Computed values

Q: What does harmonic transition-state theory on optB88-vdW//rev-vdW-DF2 give for CH3CH(CH3)OH(ads) → CH3CH(CH2)OH(ads) + H(ads) on Ru(0001) with 1.3 nm⁻² of preadsorbed 1,5-cyclooctadiene (1.59 nm² cell, cod: 1,5-cyclooctadiene) (remark: the same calculation in rev-vdW-DF2 missed its lab check on clean surfaces' barriers; any barrier to entering the layer is left out; may be too fast, as any rise to the separated fragments isn't counted)?
A: The log10 of the reaction probability per collision from the gas (300 °C, if the layer doesn't block it) is -3.9.